Calculated properties

crystal, symmetry, system, functional, remark, ΔE_rxn per atom removed (overall reaction) [eV]
β-ZrF4(100), -, "reaction Zr* + 4 F* + 2 CO(g) → Zr vacancy + ZrF4(CO)2(g) at a top Zr atom (originally bonded to 6 F), 1.54 nm² cell", rev-vdW-DF2//r2SCAN+rVV10, not checked against measurements, 2.08
α-AlF3(01-12) at its fivefold site, -, "reaction Al* + 3 F* + 2 NMe3(g) → Al vacancy + AlF3(NMe3)2(g) at a top Al atom (originally bonded to 5 F), 1.92 nm² cell", ωB97M-V//r2SCAN+rVV10, not checked against measurements, 2.35
bulk LaF3, P-3c1, etch reaction LaF3(s) + 2 CO(g) → LaF3(CO)2(g), ωB97M-V//r2SCAN+rVV10, only r2SCAN+rVV10 has a lab check's verdict, 4.12
(100) HfF4, -, "reaction Hf* + 4 F* + Si(CH3)3(OCH3)(g) → Hf vacancy + HfF3(OCH3)(g) + SiF(CH3)3(g) at a top Hf atom (originally bonded to 6 F), 1.52 nm^2 surface supercell", HSE06-D3(BJ)//r2SCAN+rVV10, r2SCAN+rVV10 missed its lab check on which materials etch, 3.03
clean Cu2O(111), -, "reaction Cu* + Htfac(g) → Cu vacancy holding 1 H + Cu(tfac)(g) (tfac = trifluoroacetylacetonate) at a top Cu atom (originally bonded to 1 O), 1.24 nm^2 surface supercell", RPBE//r2SCAN+rVV10, r2SCAN+rVV10 missed its lab check on which materials etch; its electronic state is in doubt, 1.03
GaF3(01-12) at its fivefold site, -, "reaction Ga* + 3 F* + H(Me2amd)(g) → Ga vacancy + GaF2(Me2amd)(g) + HF(g) (Me2amd = N,N'-dimethylacetamidinate) at a top Ga atom (originally bonded to 5 F), 2.01 nm^2 surface supercell", rev-vdW-DF2//r2SCAN+rVV10, r2SCAN+rVV10 missed its lab check on which materials etch, 3.06
ScF3(100) at its fivefold site, -, "reaction Sc* + 3 F* + Ga(NMe2)3(g) → Sc vacancy + ScF2(NMe2)(g) + GaF(NMe2)2(g) at a top Sc atom (originally bonded to 5 F), 1.62 nm^2 surface supercell", ωB97M-V//r2SCAN+rVV10, r2SCAN+rVV10 missed its lab check on which materials etch; the vacancy's form may be peculiar to r2SCAN+rVV10, 6.00
CuCl2 bulk, C2/m, etch reaction CuCl2(s) + HI(g) → CuClI(g) + HCl(g), RPBE//r2SCAN+rVV10, only r2SCAN+rVV10 has a lab check's verdict, 0.08
ZrF4 bulk, C2/c, etch reaction ZrF4(s) + 4 CF3COOH(g) → Zr(CF3COO)4(g) + 4 HF(g), RPBE//r2SCAN+rVV10, only r2SCAN+rVV10 has a lab check's verdict, 2.23
In2O3 bulk, Ia-3, etch reaction 1/2 In2O3(s) + 3 HCl(g) + 2 PMe3(g) → InCl3(PMe3)2(g) + 1.5 H2O(g), RPBE//r2SCAN+rVV10, only r2SCAN+rVV10 has a lab check's verdict, -2.79
fluorinated (110)-oriented rutile SnO2 with a surface fluorine concentration of 9.3 atoms nm⁻², -, "reaction Sn* + 4 F* + 4 HCl(g) → Sn vacancy + SnCl4(g) + 4 HF(g) at a top Sn atom (originally bonded to 5 O and 1 F), 1.29 nm^2 surface supercell", ωB97M-V//r2SCAN+rVV10, r2SCAN+rVV10 missed its lab check on which materials etch; sensitive to the slab's thickness; the last uptake includes an O atom's return to its site, 4.41
(110) ZnF2, -, "reaction Zn* + 2 F* + CO(g) → Zn vacancy + ZnF2(CO)(g) at a top Zn atom (originally bonded to 5 F), 1.65 nm^2 surface supercell", r2SCAN+rVV10, not checked against measurements, 3.75
(110) MgF2, -, "reaction Mg* + 2 F* + 2 SiBr4(g) → Mg vacancy + MgBr2(g) + 2 SiFBr3(g) at a top Mg atom (originally bonded to 5 F), 1.58 nm^2 surface supercell", HSE06-D3(BJ)//r2SCAN+rVV10, r2SCAN+rVV10 missed its lab check on which materials etch, 4.40
amorphous HfO2 surface with an F coverage of 6.7 nm⁻², -, "reaction Hf* + 4 F* + H(Me2amd)(g) → Hf vacancy + HfF3(Me2amd)(g) + HF(g) (Me2amd = N,N'-dimethylacetamidinate) at a top Hf atom (originally bonded to 5 F and 1 O), 1.19 nm^2 surface supercell", ωB97M-V//r2SCAN+rVV10, "r2SCAN+rVV10 missed its lab check on which materials etch; one patch of a glass that a learned potential made; the surface is metastable, as it has a lower form", 4.64
"fluorinated wurtzite ZnO(10-10), with 11.9 F per nm²", -, "reaction Zn* + 2 F* + THF(g) → Zn vacancy + ZnF2(THF)(g) at a top Zn atom (originally bonded to 4 F and 1 O), 1.34 nm² cell", RPBE//r2SCAN+rVV10, "not checked against measurements; the surface is metastable, as it has a lower form", 0.97
YF3(010), -, "reaction Y* + 3 F* + H2(g) → Y vacancy + YHF2(g) + HF(g) at a top Y atom (originally bonded to 8 F), 1.66 nm² cell", ωB97M-V//r2SCAN+rVV10, r2SCAN+rVV10 missed its lab check on which materials etch, 8.94
"fluorinated monoclinic ZrO2(-111), with 18.0 F per nm²", -, "reaction Zr* + 4 F* + 2 PMe3(g) → Zr vacancy + ZrF4(PMe3)2(g) at a top Zr atom (originally bonded to already come out onto the surface, 6.4 Å from its site, and has 6 F), in a rebuilt form of the surface, 1.33 nm² cell", HSE06-D3(BJ)//r2SCAN+rVV10, "not checked against measurements; the surface has many rebuilt forms, and lower ones may exist; the surface is metastable, as it has a lower form", 0.83
bare alpha-Al2O3(0001), -, "reaction Al* + 3 HCl(g) + NH3(g) → Al vacancy holding 3 H + AlCl3(NH3)(g) at a top Al atom (originally bonded to 3 O), 1.37 nm^2 surface supercell", RPBE//r2SCAN+rVV10, not checked against measurements, -2.59
(10-14) NiCl2, -, "reaction Ni* + 2 Cl* + CNCH3(g) → Ni vacancy + NiCl2(CNCH3)(g) at a top Ni atom (originally bonded to 5 Cl), 1.44 nm^2 surface supercell", RPBE//r2SCAN+rVV10, not checked against measurements; another spin state is close in energy, 0.32
NiO bulk, Fm-3m, "etch reaction NiO(s) + 2 H(Me2amd)(g) → Ni(Me2amd)2(g) + H2O(g) (Me2amd = N,N'-dimethylacetamidinate)", ωB97M-V//r2SCAN+rVV10, only r2SCAN+rVV10 has a lab check's verdict, 1.61
bulk MnCl2, R-3m, etch reaction MnCl2(s) + Hhfac(g) → MnCl(hfac)(g) + HCl(g), ωB97M-V//r2SCAN+rVV10, only r2SCAN+rVV10 has a lab check's verdict, 2.23
fluorinated β-phase Ga2O3(010) with 11.6 F per square nanometre, -, "reaction Ga* + 3 F* + HCl(g) → Ga vacancy + GaF2Cl(g) + HF(g) at a top Ga atom (originally bonded to 3 F and 2 O), 1.37 nm^2 surface supercell", rev-vdW-DF2//r2SCAN+rVV10, "r2SCAN+rVV10 missed its lab check on which materials etch; the surface is metastable, as it has a lower form", 3.58
(01-12) InF3, -, "reaction In* + 3 F* + CH4(g) → In vacancy + InF2(CH3)(g) + HF(g) at a top In atom (originally bonded to 6 F), 1.17 nm^2 surface supercell", RPBE//r2SCAN+rVV10, r2SCAN+rVV10 missed its lab check on which materials etch, 3.73
Ir(111) with an adatom, -, "reaction Ir* + 2 HCl(g) + PMe3(g) → IrCl2(PMe3)(g) + H2(g) at the added Ir atom (originally bonded to 3 Ir), 1.59 nm² cell", r2SCAN+rVV10, not checked against measurements, -1.47
LiF bulk, Fm-3m, etch reaction LiF(s) + CO(g) → LiF(CO)(g), ωB97M-V//r2SCAN+rVV10, only r2SCAN+rVV10 has a lab check's verdict, 2.66
MgCl2 bulk, R-3m, etch reaction MgCl2(s) + CH3OH(g) → MgCl(OCH3)(g) + HCl(g), rev-vdW-DF2//r2SCAN+rVV10, only r2SCAN+rVV10 has a lab check's verdict, 3.20
CaF2(111), -, "reaction Ca* + 2 F* + HCl(g) → Ca vacancy + CaFCl(g) + HF(g) at a top Ca atom (originally bonded to 7 F), 1.52 nm² cell", ωB97M-V//r2SCAN+rVV10, r2SCAN+rVV10 missed its lab check on which materials etch, 6.36
Co (bulk), P63/mmc, etch reaction Co(s) + 2 CH3COOH(g) → Co(CH3COO)2(g) + H2(g), RPBE//r2SCAN+rVV10, only r2SCAN+rVV10 has a lab check's verdict; another spin state is close in energy, 1.52